Computed values

The neutral point defect Sn_Cd in CdNa2O4Sn [P2/m] (supercell size: 32 atoms, reference: pure elements) was studied in HSE06 (remark: doubtful: it includes the strain energy of another functional's geometry), where its defect formation enthalpy ΔHf equals 1.8 eV.

The neutral point defect Ga_In (site 2 of 5) in ordered In0.625Ga0.375As0.5Sb0.5 [P1] (supercell size: 32 atoms, reference: pure elements) was studied in r²SCAN, where its defect formation enthalpy ΔHf equals -0.1 eV.

ScSn2Zr5 [I4/mmm] was studied in r²SCAN, where its E_f equals -0.4 eV atom⁻¹.

A (1 1 0) slab of Al4CuNi2Pt [P4mm] (film thickness 8.2 Å) was studied in r²SCAN, where its γ_surf equals 1.4 J/m^2.

The neutral point defect Va_O in La3O3Se [R-3] (28-atom supercell) was studied in r²SCAN, where its calculated widest DOS gap near the Fermi level EF equals 2.189 eV and its calculated occupied-unoccupied gap equals 0.198 eV.

Within PBEsol, AsNO [Cc] is found to have a Voigt–Reuss–Hill shear modulus of 24.74 GPa, an E_Hill of 61.33 GPa, a ν (Hill average) of 0.239, a polycrystalline longitudinal elastic wave velocity vl of 4.340 km s⁻¹, a transverse acoustic velocity vT in polycrystalline form of 2.541 km s⁻¹ and a Debye characteristic temperature from elastic data of 338.9 K.

The neutral point defect Va_O (next to 2 Cd, 2 Mg and 2 Zn) in ordered Mg0.75Cd0.125Zn0.125O [Cmmm] (32-atom supercell) was studied in r2SCAN+rVV10, where its calculated widest DOS gap near the Fermi level EF equals 1.826 eV and its calculated occupied-unoccupied gap equals 1.826 eV.

HfZr3Mo4Si4 [Pm] was studied in r²SCAN, where its density equals 7.832 g/cm3, its average nearest-neighbour interatomic distance equals 2.594 Å, its unit-cell parameter a equals 6.973 Å, its cell length b equals 3.513 Å, its unit-cell parameter c equals 8.208 Å and its β (conventional cell) equals 90.02 °.